First-principles data

Compound & Symmetry & Theory & Formation energy [eV/atom] \\
\hline
MgYAg$_{6}$ & C2/m, no. 12 & r²SCAN & -0.17 \\
TiVNi2Si2Ge2 & Fmmm & PBEsol & -0.38 \\